Calculated properties

compound	symmetry	case	theory	result
wurtzite gallium nitride	P6₃mc, #186	Li interstitial defect next to Mn on the Ga site (Liᵢ–Mn_Ga), charge 0, spin 5/2, about Cs symmetry, nucleus: Ga with 4 N at 1.93 to 1.96 Å, 3.14 Å from the atom with the most spin, mean of 2 alike	HSE	⁶⁹Ga nuclear quadrupole coupling eQV_zz/h -5.43 MHz; EFG asymmetry parameter η 0.16; local spin population from Voronoi analysis 0.006 electrons; atomic s spin population ρ_s (PAW sphere) 0.002 electrons; integrated p spin density inside the atomic PAW sphere 0.001 electrons; d-projected spin magnetization within the atom's PAW sphere 0.002 electrons
β-Ga2O3	C2/m	Be on Ga's site next to Ti on Ga's site, charge +1, spin 1/2, on the Ga site with 4 O at a mean 1.84 Å and the Ga site with 6 O at a mean 2.00 Å, about Cs symmetry, nucleus: Ga with 4 O at 1.82 to 1.86 Å, 3.24 Å from the atom with the most spin	DD-PBE0 on HSE06 geometries	⁶⁹Ga nuclear quadrupole coupling eQV_zz/h -16.5 MHz; local spin population from Voronoi analysis -0.001 electrons